Calculated properties

DFT (PBEsol) run on rock-salt MgO Σ17 (530)[001] symmetric tilt grain boundary (remark: from thin grains and few k-points, so it can be tenths of an eV off; a lower structure may exist) finished: highest occupied level relative to the bulk valence band maximum = 0.02 eV, lowest empty level relative to the bulk CBM = -1.22 eV
r2SCAN meta-GGA run on Σ33 (714)[11-2] symmetric tilt grain boundary in diamond-cubic Si (remark: from thin grains and few k-points, so it can be tenths of an eV off; may depend on the cell's size) finished: highest occupied level relative to the bulk valence band maximum = -0.04 eV, lowest empty level relative to the bulk CBM = 0.17 eV
r2SCAN meta-GGA run on the (201) twin boundary in monoclinic HfO2 (remark: from thin grains and few k-points, so it can be tenths of an eV off; the two grains' band edges are offset, which narrows the gap) finished: highest occupied level relative to the bulk valence band maximum = -0.02 eV, lowest empty level relative to the bulk CBM = 0.18 eV
DFT (PBEsol) run on (321) twin boundary in rutile SnO2 (remark: from thin grains and few k-points, so it can be tenths of an eV off) finished: highest occupied level relative to the bulk valence band maximum = 0.12 eV, lowest empty level relative to the bulk CBM = -0.18 eV
r2SCAN meta-GGA run on [1-10] asymmetric tilt Σ3 (55-1)/(117) GB of C (diamond structure) (remark: from thin grains and few k-points, so it can be tenths of an eV off; the two grains' band edges are offset, which narrows the gap; the boundary was relaxed in a higher electronic state) finished: highest occupied level relative to the bulk valence band maximum = -0.06 eV, lowest empty level relative to the bulk CBM = -2.36 eV
r2SCAN meta-GGA run on Σ9 (111)/(-1-15)[1-10] asymmetric tilt grain boundary in diamond-cubic Ge (remark: from thin grains and few k-points, so it can be tenths of an eV off; the two grains' band edges are offset, which narrows the gap) finished: highest occupied level relative to the bulk valence band maximum = -0.04 eV, lowest empty level relative to the bulk CBM = -0.21 eV